Compound, Case, Method, Remark, Result
Cu(100) (clean surface), "reaction Hf(NMe2)4 → C8H23HfN4* + H* (by C-H scission; Hf(NMe2)4 = tetrakis(dimethylamido)hafnium) at a full inhibitor layer of aniline (bound by aniline → C6H6N* + ½ H2; 3.9 per nm²), simulation cell cross-section 1.01 nm²", rev-vdW-DF2//r2SCAN+rVV10, not checked against measurements, "transition-state energy relative to the separated reactants 1.21 eV; energy barrier with respect to the adsorbed state 1.89 eV; reaction energy to the adsorbed products, relative to the separated reactants 0.40 eV"
bare (100) face of TiN, "reaction [C4H9S]* + ZnEt2 → Et* + [C4H9S]ZnEt (ZnEt2 = diethylzinc) at a full inhibitor layer of butanethiol (bound by BuSH → C4H9S* + ½ H2; 5.6 per nm²), surface cell area 1.78 nm², p = 10 Pa", transition-state theory on optB88-vdW//r2SCAN+rVV10, not checked against measurements; in the adsorbed product the ligand only bridges to the surface; other bonds change too; the reference layer relaxed to a lower form; with estimated vibrations, "Arrhenius activation energy for desorption of the gaseous product at 250 °C 0.97 eV; lg(k_des/s⁻¹) for gaseous product desorption, T = 250 °C 8.2"
Mo(110) (clean surface), "reaction InCp → C5H4In* + H* (by C-H scission; InCp = (cyclopentadienyl)indium) at a full inhibitor layer of butanethiol (bound by BuSH → C4H9S* + ½ H2; 5.9 per nm²), less one molecule per cell,, surface cell area 1.54 nm², p = 10 Pa", transition-state theory on rev-vdW-DF2//r2SCAN+rVV10, "not checked against measurements; from a constrained structure, not a true saddle; the top may be a constrained point on the way into the layer; with estimated vibrations", "Arrhenius activation energy of the reaction from the adsorbed state at 250 °C 0.73 eV; log10 of the first-order rate constant for reaction of the adsorbed species, in s⁻¹, at 250 °C 5.0; log10(k_−1/s⁻¹) for the reverse step at 250 °C -0.3; log10 of the reactive sticking probability at 250 °C -9.0"
"hydroxylated monoclinic HfO2(-111), with 2.3 terminal OH and 2.3 bridging OH per nm²", "reaction O-[C3H9Si]* + Hf(NMe2)4 → O-Hf(NMe2)3* + [C3H9Si]NMe2 (Hf(NMe2)4 = tetrakis(dimethylamido)hafnium) at a full inhibitor layer of (dimethylamino)trimethylsilane (bound by SiMe3(NMe2) + H* → SiC3H9* + C2H7N; 3.1 per nm²), less one molecule per cell,, 1.31 nm² cell", ωB97M-V//r2SCAN+rVV10, not checked against measurements; the reference layer relaxed to a lower form, "reaction energy to the adsorbed products, relative to the separated reactants -0.63 eV; net reaction energy with reactants and products at infinite separation -2.08 eV"
W(110) surface covered by half a monolayer of oxygen on triply coordinated sites in a (2×1) pattern, "reaction MoO2Cl2 → MoO2Cl* + Cl*, surface cell area 1.13 nm², p = 10 Pa", transition-state theory on optB88-vdW//r2SCAN+rVV10, "r2SCAN+rVV10 missed its lab check on sticking probabilities; a bond of the adsorbed molecule is much longer than in the gas; a lower path may exist; a structure isn't fully relaxed; other bonds change too; the product can fall back, so it assumes a further step that takes 1 s", "log10(net TOF / s⁻¹) at 150 °C, without competing reactions 4.0; log10(net TOF / s⁻¹) at 250 °C, without competing reactions 3.6; log10(net TOF / s⁻¹) at 350 °C, without competing reactions 3.1; log10(net TOF / s⁻¹) at 450 °C, without competing reactions 1.8"
"OH-terminated α-cristobalite SiO2(101) (single silanols, 4.9 OH/nm²)", "tetrakis(ethylmethylamido)hafnium adsorbed, surface cell area 1.63 nm², p = 10 Pa", transition-state theory on ωB97M-V//r2SCAN+rVV10, not checked against measurements, "log10(equilibrium coverage) of the molecularly adsorbed species at 250 °C, as a fraction of sites and with reactions neglected -6.2"
Ru(0001) (clean surface), "reaction Ru(EtCp)2 → C14H17Ru* + H* (by C-H scission; Ru(EtCp)2 = bis(ethylcyclopentadienyl)ruthenium) at a full inhibitor layer of 1,3-diisopropylimidazol-2-ylidene (bound by IiPr → C9H15N2* + ½ H2; 1.9 per nm²), less one molecule per cell,, surface cell area 1.57 nm², p = 10 Pa", transition-state theory on optB88-vdW//r2SCAN+rVV10, not checked against measurements; with estimated vibrations, "Arrhenius activation energy of the reaction from the adsorbed state at 250 °C 0.08 eV; log10 of the first-order rate constant for reaction of the adsorbed species, in s⁻¹, at 250 °C 12.3; log10(k_−1/s⁻¹) for the reverse step at 250 °C 7.0; log10 of the reactive sticking probability at 250 °C 0.0"
bare TiSi2(001) in the C54 phase, "reaction C5H7O2* + H2 → Hacac + H* at a full inhibitor layer of acetylacetone (enol) (bound by Hacac → C5H7O2* + H*; 2.6 per nm²), simulation cell cross-section 1.57 nm²", optB88-vdW//r2SCAN+rVV10, r2SCAN+rVV10 missed its lab check on layers' densities and losses; the slab has a lower form, net reaction energy with reactants and products at infinite separation 2.72 eV